Computed values

crystal & symmetry & method & remark & enthalpy of formation [eV atom⁻¹] \\
\hline
TiSnS4 & P3m1 & r2SCAN+D3(BJ) & - & -1.06 \\
ZrTi4VN6 & R3 & r2SCAN+SOC & - & -1.69 \\
ordered Sr0.75Ca0.25O & Pm-3m, no. 221 & MACE-MPA-0 (machine-learned potential) & - & -2.88 \\
Zn3BeSTe3 & R3m, no. 160 & r2SCAN+D3(BJ)-ATM & - & -0.60 \\
HfCs2Cl4Br2 & C2/m, no. 12 & r²SCAN & - & -2.23 \\
SnPtS3Te & P3m1 & r²SCAN & doubtful: it includes the strain energy of another functional's geometry & -0.44 \\
AlLaF6 & Fm-3m, no. 225 & PBEsol & - & -3.82 \\
Ca4Pd & Pm-3m & SCAN+rVV10 & - & -0.33 \\